Simulation summary

Formula	Space group	Case	Theory	Remark	⁴⁷Ti isotropic hyperfine coupling constant [MHz]	⁴⁷Ti anisotropic hyperfine coupling b (A∥ = a + 2b) [MHz]
rutile titanium dioxide	P42/mnm	Mo_Ti defect, charge +1, spin 1/2, about Cs symmetry, nucleus: Ti with 6 O at 1.93 to 2.01 Å, 3.61 Å from the atom with the most spin, mean of 2 alike	DD-PBE0 on HSE06 geometries	hardly checked against measurements for such a metal; its structure isn't quite that of the measured centre	-3.66	-0.49